Compound & Symmetry & Method & Shear modulus [GPa] & Young's modulus [GPa] & Poisson ratio & Density [g/cm³] & Hydrostatic bulk modulus [GPa] & Universal anisotropy index \\
\hline
K2V3O8 fresnoite & - & r2SCAN+U & 19.1 & 49.7 & 0.30 & 2.87 & 29.9 & 3.8 \\
Sr3Pt4Al4 & I-43m & r²SCAN & 22.8 & 62.5 & 0.37 & 7.89 & 82.5 & 0.57 \\
Rh4CuZnGa2 & P4/mmm & r²SCAN & 90.5 & 238 & 0.31 & 10.7 & 212 & 0.44 \\
SrCaGa3 & Cmcm & r²SCAN & 32.2 & 77.9 & 0.21 & 4.30 & 44.1 & 0.10 \\
Zr2PdGa3 & P63/mmc & r²SCAN & 72.1 & 184 & 0.27 & 8.12 & 135 & 0.01 \\
LaCu2InSi & P4/nmm & r²SCAN & 56.4 & 141 & 0.25 & 7.12 & 95.4 & 0.18 \\
La3RhIn2Al3 & P-62m & r²SCAN & 34.5 & 88.0 & 0.28 & 6.18 & 65.4 & 1.2 \\
Ca3Au8Sn & R3m & r²SCAN & 21.0 & 58.5 & 0.39 & 12 & 90.9 & 0.63 \\